Simulation summary

We ran rev-vdW-DF2 on CH₃C(O)O* on Ir(100) and found that its smallest bond length between O of the adsorbate and Ir of the surface is 2.07 Å, its max. C-H bond length (adsorbate) is 1.10 Å, its carbon–carbon bond length in the adsorbate is 1.50 Å and its intra-adsorbate C–O bond length is 1.27 Å.
We ran vdW-DF2 on ethanoic acid adsorbed on the clean (110) face of IrO₂ (undissociated, 0.83 molecules/nm²) (remark: the thin slab distorts; at best metastable, as a reacted form is lower in r2SCAN+rVV10) and found that its shortest O_ads–Ir_surf bond distance is 2.13 Å.